{"compound": "Cu2Sb", "system": "(001) thin film, around 12 angstroms thick, outermost antimony swapped out for arsenic", "method": "optB88-vdW", "E_vac − E_F [eV]": 4.65}
{"compound": "ThCoSi3", "space_group": "No. 107", "system": "(100) facet, slab thickness = 10.3 Å", "method": "r²SCAN+rVV10", "E_vac − E_F [eV]": 4.06}
{"compound": "TiPdGe", "space_group": "No. 189", "system": "(10-10) facet, slab thickness = 13.2 Å", "method": "PBE", "E_vac − E_F [eV]": 4.29}
{"compound": "TiCrSb2", "space_group": "P-3m1", "system": "(11-20) surface, 6.1 Å film", "method": "PBE", "E_vac − E_F [eV]": 4.18}
{"compound": "ε-FeSi-type NiSi", "system": "(110) facet, slab thickness = 9.5 Å", "method": "PBE", "E_vac − E_F [eV]": 4.71, "measured": "NiSi (Pnma): work function 4.84 eV (approximate value)"}
{"compound": "layered LiMoO2", "space_group": "No. 166", "system": "(11-20) facet, slab thickness = 4.1 Å", "method": "LDA", "E_vac − E_F [eV]": 3.18}
{"compound": "Zr2AlC MAX phase", "system": "(11-20) facet, slab thickness = 4.9 Å", "method": "LDA", "E_vac − E_F [eV]": 3.75}
{"compound": "NaScPd2", "space_group": "P4/mmm", "system": "(110) surface, 9.1 Å film", "method": "PBE", "E_vac − E_F [eV]": 3.29}
{"compound": "Pd2SiGe", "space_group": "No. 26", "system": "(010) facet, slab thickness = 6.2 Å", "method": "PBE", "E_vac − E_F [eV]": 4.32}
{"compound": "PdPtSbI", "space_group": "No. 156", "system": "(11-20) facet, slab thickness = 6.3 Å", "method": "r²SCAN+SOC", "E_vac − E_F [eV]": 4.71}
{"compound": "TiSi", "space_group": "No. 65", "system": "(010) facet, slab thickness = 10.3 Å", "method": "PBEsol", "E_vac − E_F [eV]": 3.74}
{"compound": "Sr", "system": "(10-10) thin film, thickness ≈ 11 Å", "method": "HSE06", "remark": "doubtful: this k-mesh is coarse for a metal", "E_vac − E_F [eV]": 2.53}